Calculated properties

Compound; System; Functional; Remark; Result
a-SiO2 with OH coverage of 4.1 nm⁻²; "C atom (in CH3In; bonded to 3 H and In) of the adsorbed product of the step O-H* + O-InMe2* → (O)2InMe* + CH4 (earlier: InMe3 binds at O-H and loses Me as CH4), coverage 0.69 per nm²"; PBEsol ΔSCF on r2SCAN+rVV10 geometries; "its lab check passed, but had no case like this; one small patch, and a learned potential made the glass; the surface is metastable, as it has a lower form; the product may have lower forms"; C 1s core-level binding energy (CLBE, from the surface's pre-adsorption vacuum level, aligned to one measured peak) 290.59 eV
hydroxylated monoclinic HfO2(-111) surface (2.3 terminal OH/nm², 2.3 bridging OH/nm²); C atom (bonded to 3 H and C) of intact adsorbed butanal, coverage 0.76 per nm²; r2SCAN ΔSCF on r2SCAN+rVV10 geometries; "its lab check passed, but had no case like this; a bond of the surface opens"; C 1s core-level binding energy (CLBE, from the surface's pre-adsorption vacuum level, aligned to one measured peak) 289.75 eV
hydroxylated α-Al2O3(0001) surface with 15.3 bridging OH groups per nm²; "C atom (in C6H15O3Si; bonded to 3 H and C; one of 3 alike) of the adsorbed product of the step O-H* + Si(OEt)4 → O-Si(OEt)3* + EtOH, coverage 0.73 per nm²"; PBEsol ΔSCF on r2SCAN+rVV10 geometries; "its lab check passed, but had no case like this; the product may have lower forms"; C 1s core-level binding energy (CLBE, from the surface's pre-adsorption vacuum level, aligned to one measured peak) 289.86 eV
(110) surface of molybdenum with a 2×1 superstructure of oxygen in threefold hollows at half-monolayer coverage; "C atom (in C2H6N; bonded to 3 H and N; C-N 1.46 Å) of reacted Ta(NMe2)5 (split into C8H24N4Ta (on Mo and O) and C2H6N (on Mo)), coverage 0.89 per nm²"; RPBE ΔSCF on r2SCAN+rVV10 geometries; "its lab check passed, but had no case like this; other products may be lower"; C 1s XPS peak position on a Fermi-referenced binding-energy scale calibrated with one measured line 285.26 eV